Computed values

Cl-decorated O vacancy near the interface of amorphous HfO2 on amorphous SiO2, at a depth of 5.5 Å in amorphous HfO2 from interface 1 by HSE06 (remark: one site in one model; the glass itself may hold the carrier; includes a wider rearrangement of the stack; this method missed its lab check) => defect level (+3/+1) above EV of a-HfO2 0.82 eV
substitutional Al on an Hf site near the amorphous HfO2/amorphous Al2O3 interface, a-HfO2 side, 5.5 Å from interface 2, site with 6 O nearest neighbors by r²SCAN (remark: one site in one model; a metastable level in HSE06; the glass itself may hold the carrier; the same calculation in HSE06 missed its lab check) => defect level (0/-1) above EV of a-HfO2 0.20 eV